a monoclinic ordered Ta0.5Nb0.5P(010) slab [No. 7] (film thickness 9.4 Å) was studied in DFT-PBEsol, where its surface energy γ equals 2.62 J/m^2. Within DFT (LDA), the (010) surface of AuCuSn2 [Imm2] (10.7 Å film) (remark: doubtful: it includes the strain energy of another functional's geometry) is found to have a surface energy γ of 1.46 J/m^2. The (100) surface plane of N-melilite (Y2Si3N4O3) (film thickness 11.5 Å) was studied in LAK (remark: doubtful: it includes the strain energy of another functional's geometry), where its surface energy γ equals 2.74 J/m^2. an alpha-NaFeO2-type potassium bismuth sulfide(11-20) slab (film thickness 6.1 Å) was studied in r2SCAN+rVV10 (remark: doubtful: it includes the strain energy of another functional's geometry), where its surface energy γ equals 0.70 J/m^2. an orthorhombic ZnAuGe2(010) slab [No. 31] (film thickness 13.0 Å) was studied in DFT-PBEsol (remark: doubtful: it includes the strain energy of another functional's geometry), where its surface energy γ equals 0.71 J/m^2. a hexagonal Mg3Au(0001) slab [No. 194] (film thickness 8.5 Å) was studied in DFT-PBEsol (remark: doubtful: it includes the strain energy of another functional's geometry), where its surface energy γ equals 0.94 J/m^2. Within DFT-r2SCAN, the (010) surface plane of monoclinic titanium aluminide (TiAl) [No. 12] (film thickness 10.2 Å) is found to have a surface energy γ of 2.01 J/m^2. Within DFT-PBE, the (100) surface of MgHg2 [I4/mmm] (7.8 Å film) is found to have a surface energy γ of 0.43 J/m^2. Within DFT (LDA), the (11-20) surface of ScGaO3 [R-3] (7.8 Å film) (remark: doubtful: it includes the strain energy of another functional's geometry) is found to have a surface energy γ of 1.64 J/m^2. Within PET-OMat-S (machine-learned potential), a monoclinic Ga3AlPAs3(010) slab [No. 8] (film thickness 9.9 Å) is found to have a surface energy γ of 0.63 J/m^2. Within PET-OMAD-S (machine-learned potential), a cubic MgZrRuGa(110) slab [No. 216] (film thickness 6.8 Å) is found to have a surface energy γ of 1.51 J/m^2. Within DFT-r2SCAN, the (100) surface of TiMoSi2 [Pmn21] (7.9 Å film) is found to have a surface energy γ of 2.02 J/m^2.